Calculations on NiCrLa2O6 (R-3, No. 148) with PBEsol yield an enthalpy of formation of -2.54 eV/atom.

With PBEsol, we obtain for Nb3TaC4 (Pm-3m, No. 221) an enthalpy of formation of -0.64 eV/atom.

Calculations on LiInSe2 (I41/amd) with r2SCAN yield an enthalpy of formation of -0.95 eV/atom.

With r2SCAN, we obtain for Al3Zr2Ge (Pmm2, No. 25) an enthalpy of formation of -0.41 eV/atom.

Calculations on Cu2HgSnS3Te (Cm) with PBEsol yield an enthalpy of formation of -0.26 eV/atom.

With BEEF-vdW, we obtain for Pb2NaKBr6 (R3, No. 146) an enthalpy of formation of -1.43 eV/atom.

With optB88-vdW, we obtain for NiPb2N2 (Fmmm, No. 69) (remark: doubtful: it includes the strain energy of another functional's geometry) an enthalpy of formation of 0.41 eV/atom.

With MS-PBEl, we obtain for Ag2NaRbSe2 (P-3m1, No. 164) an enthalpy of formation of -0.64 eV/atom.

Calculations on PrSeF (P4/nmm) with SevenNet-l3i5 (machine-learned potential) yield an enthalpy of formation of -2.91 eV/atom.

With PBEsol, we obtain for SnRhNb half-Heusler an enthalpy of formation of -0.51 eV/atom.

Calculations on In3Ga3Sb2As3P (Cm) with PET-MAD-S 1.6 (machine-learned potential) yield an enthalpy of formation of -0.30 eV/atom.

With LDA, we obtain for thallium tantalum selenide (Tl3TaSe4) (I-43m, No. 217) an enthalpy of formation of -0.52 eV/atom.